{"compound": "AcCsO4Ti", "space_group": "P21/m, #11", "method": "DFT-r2SCAN", "ΔE_hull [meV/atom]": 68, "cohesive energy per atom [eV atom⁻¹]": 6.03, "mass density [g/cm³]": 5.16, "formation energy per atom including spin-orbit coupling [eV atom⁻¹]": -3.133}
{"compound": "Ni3Mn2W(PO4)6", "space_group": "P1", "method": "r2SCAN+U", "effective mass of electrons [mₑ]": 2.50}
{"compound": "Ir3O12Sr5", "space_group": "P-62m, #189", "method": "DFT-r2SCAN", "second-order elastic constant C11 [GPa]": 193, "second-order elastic constant C12 [GPa]": 91.0, "second-order elastic constant C13 [GPa]": 65.6, "second-order elastic constant C33 [GPa]": 293, "second-order elastic constant C44 [GPa]": 58.1}
{"compound": "AgBiCo2F8", "space_group": "Cmmm, #65", "method": "r2SCAN+U", "principal EFG component Vzz at the Ag site [×10²¹ V/m²]": 7.42, "Ag quadrupolar asymmetry parameter ηQ": 0.70, "principal EFG component Vzz at the Bi site [×10²¹ V/m²]": -9.44, "Bi quadrupolar asymmetry parameter ηQ": 0.81, "absolute value of eQV_zz/h at the bismuth nucleus [MHz]": 96.3, "highest-frequency Bi NQR line [MHz]": 15.2}
{"compound": "Sr3Al2As4", "space_group": "C2/c", "method": "r2SCAN+rVV10 shifted to the HSE06 gap", "n∞": 2.84, "high-frequency relative permittivity": 8.08, "n(589 nm)": 3.27, "long-wavelength Δn": 0.129, "birefringence at 589 nm": 0.230, "direct absorption edge (α = 1 μm⁻¹) [eV]": 2.31}
{"compound": "Cu3NbTe2S2", "space_group": "Cmm2", "method": "DFT-r2SCAN", "modulus of rigidity (G) [GPa]": 25.9, "Young's modulus (Y) [GPa]": 63.9, "Poisson's ratio": 0.23, "mass density [g/cm³]": 5.33, "inverse volume compressibility [GPa]": 39.2, "universal elastic anisotropy index": 0.29}
{"compound": "Cu10Fe4S20Sn5Zn", "space_group": "I-42m, #121", "method": "DFT-r2SCAN", "heat of formation [eV atom⁻¹]": -0.49}
{"compound": "Ag2TaF8", "space_group": "C2/m", "method": "DFT-HSE06", "theoretical Eg [eV]": 0.00}
{"compound": "FrAmS2", "space_group": "R-3m", "method": "r2SCAN+rVV10", "average Bader volume per Fr atom [Å³]": 39.7, "average Bader volume per Am atom [Å³]": 20.7, "average Bader volume per S atom [Å³]": 31.5}
{"compound": "SrCaNF", "space_group": "R3m", "method": "DFT-r2SCAN", "second-order elastic constant C11 [GPa]": 134, "second-order elastic constant C12 [GPa]": 45.9, "second-order elastic constant C13 [GPa]": 17.4, "second-order elastic constant C33 [GPa]": 138, "second-order elastic constant C44 [GPa]": 5.3, "second-order elastic constant C14 [GPa]": 1.3}
{"compound": "V4CH3", "space_group": "R-3m", "method": "DFT-r2SCAN", "average Bader volume per V atom [Å³]": 9.9, "average Bader volume per C atom [Å³]": 10.0, "average Bader volume per H atom [Å³]": 4.8}
{"compound": "LaMn10Si2", "space_group": "C2, #5", "method": "DFT-r2SCAN", "La 5d orbital occupancy per atom": 2.8, "La 5d-band center vs. EF (occupied states) [eV]": -2.48, "La 4f orbital occupancy per atom": 0.2, "La 4f-band center vs. EF (occupied states) [eV]": -1.78, "Mn 3d orbital occupancy per atom": 5.7, "Mn 3d-band center vs. EF (occupied states) [eV]": -2.91}